Simulation summary

rVV10 run on ordered Sn0.5Ge0.5O (P4/nmm) (remark: without LO-TO splitting) finished: highest zone-center phonon frequency = 506 cm-1
DFT-HSE06 run on ZnPt2In (Pmm2) (remark: without LO-TO splitting) finished: highest zone-center phonon frequency = 190 cm-1
MACE-MPA-0 (machine-learned potential) run on CuBaGe3 (I4mm) (remark: without LO-TO splitting) finished: highest zone-center phonon frequency = 169 cm-1
MACE-MPA-0 (machine-learned potential) run on Ni3Au (Pm-3m) (remark: without LO-TO splitting) finished: highest zone-center phonon frequency = 225 cm-1
DFT-r2SCAN run on MgCd2STe2 (C2) (remark: doubtful; without LO-TO splitting) finished: highest zone-center phonon frequency = 296 cm-1
DFT-r2SCAN run on Pb2TiNbO6 (P4/mmm), +1% biaxial strain in the (001) plane (remark: without LO-TO splitting) finished: highest zone-center phonon frequency = 636 cm-1
DFT-r2SCAN run on Ga2CuAgSe4 (I-42m) (remark: without LO-TO splitting) finished: highest zone-center phonon frequency = 259 cm-1
PET-OMat-S (machine-learned potential) run on Ga3Rh2Ru (P4/mmm) (remark: without LO-TO splitting) finished: highest zone-center phonon frequency = 237 cm-1
DFT-PBEsol run on K2NaSbO4 (I-4) (remark: without LO-TO splitting) finished: highest zone-center phonon frequency = 710 cm-1
rVV10 run on Cu2HOCl (P4mm) (remark: without LO-TO splitting) finished: highest zone-center phonon frequency = 3543 cm-1
PET-OMat-S (machine-learned potential) run on Ti2Lu2O7 (C2/m), +3% strain along the [001] axis, no transverse cell relaxation (remark: without LO-TO splitting) finished: highest zone-center phonon frequency = 804 cm-1
DFT-PBEsol run on InGaYLa (F-43m) (remark: without LO-TO splitting) finished: highest zone-center phonon frequency = 137 cm-1
MACE-MPA-0 (machine-learned potential) run on TaK3SeTe3 (R3m), +2.4% strain along the [1-100] axis, no transverse cell relaxation (remark: without LO-TO splitting) finished: highest zone-center phonon frequency = 270 cm-1
DFT-PBEsol run on SnZnRhIr (F-43m) (remark: without LO-TO splitting) finished: highest zone-center phonon frequency = 194 cm-1
DFT-PBEsol run on LT-Mo2ZrO8 (remark: without LO-TO splitting) finished: highest zone-center phonon frequency = 998 cm-1
vdW-DF-cx run on 1T-MnSe2 (P-3m1), +2.25% biaxial strain in the (0001) plane (remark: without LO-TO splitting) finished: highest zone-center phonon frequency = 276 cm-1
DFT (LDA) run on CaCP2 (R-3m) (remark: without LO-TO splitting) finished: highest zone-center phonon frequency = 1310 cm-1
SevenNet-0 (machine-learned potential) run on TiZnLu2O6 (R-3) (remark: without LO-TO splitting) finished: highest zone-center phonon frequency = 679 cm-1
SevenNet-0 (machine-learned potential) run on Mn3Pb (Cmcm) (remark: without LO-TO splitting) finished: highest zone-center phonon frequency = 193 cm-1
DFT-r2SCAN run on ordered Cd0.75Hg0.25Se0.25Te0.75 (Pmm2) (remark: without LO-TO splitting) finished: highest zone-center phonon frequency = 172 cm-1
PET-MAD-S 1.6 (machine-learned potential) run on rocksalt TiC (Fm-3m), +2% strain along the [111] axis, no transverse cell relaxation (remark: without LO-TO splitting) finished: highest zone-center phonon frequency = 451 cm-1
DFT-r2SCAN run on ordered Hg0.2Zn0.8S (I-4), ε_biax = +1.6% in the (001) plane, all other strains zero (remark: without LO-TO splitting) finished: highest zone-center phonon frequency = 310 cm-1
DFT-r2SCAN run on Al4SiC4 (P63mc), uniaxial strain ε = +1.5% along [11-20] (remark: without LO-TO splitting) finished: highest zone-center phonon frequency = 916 cm-1
DFT-PBEsol run on ordered Mg0.4Zn0.6S0.2Se0.8 (R3m) (remark: without LO-TO splitting) finished: highest zone-center phonon frequency = 333 cm-1
PET-OMat-S (machine-learned potential) run on W5V3 (Im-3m), (110) biaxial strain, ε = -1.5% (remark: without LO-TO splitting) finished: highest zone-center phonon frequency = 305 cm-1
DFT-PBEsol run on TiNbCu3Al (Amm2) (remark: without LO-TO splitting) finished: highest zone-center phonon frequency = 321 cm-1
DFT-r2SCAN run on Cu2Sb-type MnAlGe (P4/nmm), -1% uniaxial strain along [001] (remark: without LO-TO splitting) finished: highest zone-center phonon frequency = 356 cm-1
DFT-r2SCAN run on chalcopyrite MgSiAs2, (100) biaxial strain, ε = +0.8% (remark: without LO-TO splitting) finished: highest zone-center phonon frequency = 389 cm-1
DFT-PBEsol run on GaAl2P3 (R3) (remark: without LO-TO splitting) finished: highest zone-center phonon frequency = 434 cm-1
DFT-PBEsol run on Pt2Ge (P63/mmc) (remark: without LO-TO splitting) finished: highest zone-center phonon frequency = 249 cm-1
HISS run on ZnYP (P-6m2) (remark: without LO-TO splitting) finished: highest zone-center phonon frequency = 346 cm-1
DFT-PBEsol run on LiKS (P-6m2) (remark: without LO-TO splitting) finished: highest zone-center phonon frequency = 410 cm-1